Computed values

crystal	symmetry	system	measured	functional	result
HfNO$_2$Y	R3m, No. 160	gap: HSE06, wavelength: 589, thickness: 500	-	r²SCAN+rVV10 with independent particles and HSE06's gap	high-frequency dielectric constant ε$_∞$ in the independent-particle approximation 4.68
potassium hydride K$_3$H	P$\bar{3}$m1, No. 164	-	-	r2SCAN	smallest principal value of the phonon-limited resistivity tensor at 300 K 7.99 micro-ohm cm; resistivity anisotropy ρ$_{max}$/ρ$_{min}$ 55.74; electrical resistivity due to phonon scattering at 77 K, calculated with Ziman's formula and the r2SCAN functional 1.42 micro-ohm cm; temperature coefficient of resistivity (TCR) due to electron-phonon scattering at 300 K, calculated with r2SCAN 0.45 % per K; Drude momentum relaxation time at T = 300 K calculated with r²SCAN 47.9 fs; r2SCAN plasma frequency 2.93 eV
mercury tantalum tungsten sulfide HgTaWS$_4$	Amm2, No. 38	-	-	HSE06	computed minimum vertical gap between the valence and conduction bands 0.35 eV; density 6.07 g cm⁻³; E$_{compound}$ − E$_{competing}$ phases 21 meV atom⁻¹
bismuth cadmium sulfide Bi$_2$CdS$_4$	Fd$\bar{3}$m, No. 227	-	-	r2SCAN	mean atomic volume 27 A^3/atom
HgS$_4$SiSr	Ama2, No. 40	-	-	r2SCAN	total magnetic moment per atom 0.0 μB/atom
lead monoxide (PbO)	Pnma, No. 62	-	PbO (litharge, P4/nmm): refractive index 2.67 (average index); PbO (phase not stated): size of the birefringence 0.13	r²SCAN, of the electrons alone	Δn 0.235; refractive index 2.581
LaAu	Cmcm	-	-	r²SCAN+rVV10	computed band gap E$_g$ 0.0 eV
yttrium gallium aluminum silicide Y$_5$GaAl$_2$Si$_7$	I4$_1$, No. 80	-	-	r2SCAN	total magnetic moment per atom 0.0 μB/atom
LiSn intermetallic	P2/m, No. 10	-	-	PBEsol, Reuss's bound at 300 K	PBEsol Reuss bulk modulus K$_R$ at 300 K 34.3 GPa
HfN$_2$SZr	P3m1, No. 156	-	-	r2SCAN	E$_{form}$ -2.0 eV/atom
potassium gallium aluminum telluride K$_2$GaAlTe$_4$	C2, No. 5	-	-	r²SCAN+rVV10	E$_{form}$ -0.9 eV/atom
ordered In$_{0.5}$Ga$_{0.5}$S	R3m, No. 160	-	-	r²SCAN+rVV10	mean atomic volume 24 A^3/atom